First-principles data

| Formula | Symmetry | System | Method | Remark | Result |
|---|---|---|---|---|---|
| La5SeP4 | R-3m | - | GAM | doubtful: it includes the strain energy of another functional's geometry | enthalpy of formation -1.22 eV per atom |
| tetragonal MgGa2Se4 | P-42m | - | PET-OMat-S (machine-learned potential) | - | enthalpy of formation -0.77 eV per atom |
| Sc2RePt3Si4 | P-4m2 | - | PBEsol | - | N(E) within ~0.2 eV of EF 0.439 states/eV per atom |
| tetragonal ZrScTi2Ni8Ga4 | I4/mmm | - | r2SCAN | - | N(E) within ~0.4 eV of EF 0.657 states/eV per atom |
| orthorhombic FeCo2Ir2ZnGa2 | Imma | - | r2SCAN | - | enthalpy of formation -0.29 eV per atom |
| Pd3IrGe4 | C2/m | on the lattice of Co3IrGe4 | PBEsol | - | calculated band gap 0.00 eV |
| orthorhombic BNH5Cl | Cmc21 | - | HLE17 | - | calculated band gap 7.35 eV |
| monoclinic Au2Co2TeO6 | C2/m | - | r2SCAN | - | cell volume per atom 13.9 Å³ per atom |